DFT results

At the ωB97X-D3(BJ) level, gaseous ZnCl(NEtMe)⁺ (doublet, cation of: chloro(ethylmethylamido)zinc) shows a Zn–Cl separation of 2.051 Å, a Zn–N separation of 1.919 Å and a Cl–Zn–N interatomic angle of 179 degrees.
According to ωB97X-D3(BJ), gaseous ZnCl(hfac) (name: chloro(hexafluoroacetylacetonato)zinc) has a Zn–Cl separation of 2.105 Å, a Zn(center)–O(ligand) distance of 1.947 Å, a smallest Cl–Zn–O bond angle of 133 degrees, a widest angle at zinc between Zn–Cl and Zn–O bonds of 134 degrees and a ∠O–Zn–O of 93 degrees.
According to PBE0-D3(BJ), gaseous ZnCl(OH) has a Zn-L bond length (L bound through Cl) of 2.065 Å, a Zn-L bond length (L bound through O) of 1.756 Å, an intrinsic atomic orbital partial charge on the central zinc of 1.38 e and an atoms-in-molecules (AIM) charge of the central Zn atom of 1.17 e.
According to ωB97X-D3(BJ), gaseous ZnCl(OSiH3)⁻ (doublet, anion of: chloro(siloxo)zinc) has a Zn–Cl separation of 2.285 Å, a Zn–O separation of 1.909 Å and a Cl–Zn–O interatomic angle of 113 degrees.
At the ωB97X-D3(BJ) level, gaseous ZnCl(acac)⁻ (doublet, anion of: (acetylacetonato)chlorozinc) shows a Zn–Cl separation of 2.194 Å, a Zn(center)–O(ligand) distance of 1.885 Å, a Cl–Zn–O interatomic angle of 127 degrees and a ∠O–Zn–O of 107 degrees.
According to ωB97X-D3(BJ), gaseous ZnCl(iPr-amd) (name: chloro(N,N'-diisopropylacetamidinato)zinc) has a Zn–Cl separation of 2.128 Å, a shortest distance from the central zinc atom to a ligand nitrogen atom of 2.003 Å, a maximum centre-to-ligand Zn–N distance of 2.008 Å, a smallest Cl–Zn–N bond angle of 146 degrees, a widest angle at zinc between Zn–Cl and Zn–N bonds of 147 degrees and a ∠N–Zn–N of 67 degrees.
At the ωB97X-D3(BJ) level, gaseous ZnCl2(PH3) (name: dichloro(phosphine)zinc) shows a Zn(center)–Cl(ligand) distance of 2.143 Å, a Zn–P separation of 2.497 Å, a ∠Cl–Zn–Cl of 148 degrees, a smallest Cl–Zn–P bond angle of 102 degrees and a widest angle at zinc between Zn–Cl and Zn–P bonds of 109 degrees.
According to ωB97X-D3(BJ), the ligand-exchange pathway from CrO2Cl2 + Zn(C2H5)2 to CrO2(C2H5)Cl + Zn(C2H5)Cl in the gas phase has a new Zn–Cl bond length in the second product of 2.11 Å, a MBO of the newly formed Zn–Cl bond in product 2 of 1.02 and a Hirshfeld charge of the zinc atom in the second product of 0.50 e.